DFT (r2SCAN) predicts that CuLa₂CsTe₄ (Cmcm) has a formation energy of -1.49 eV per atom.
DFT-PBE predicts that Lu₄O₄SeS (P2/m) has a formation energy of -3.06 eV per atom.
r2SCAN+rVV10 gives Li4PrZnSb3 (R3m) a formation energy of -0.78 eV per atom.
DFT (r2SCAN) gives Mn₂CuO₄ (C2/c) a formation energy of -1.72 eV per atom.
r2SCAN+U gives MoSi2O5(AsO4) (Ccc2) a formation energy of -2.30 eV per atom.
r2SCAN+rVV10 gives CoTiAs (Pnma) a formation energy of -0.79 eV per atom.
DFT (r2SCAN) predicts that Pt₄KGe₂ (I4₁/amd) has a formation energy of -0.37 eV per atom.
r2SCAN+U gives FeRbF₄ (P4/mmm) a formation energy of -2.82 eV per atom.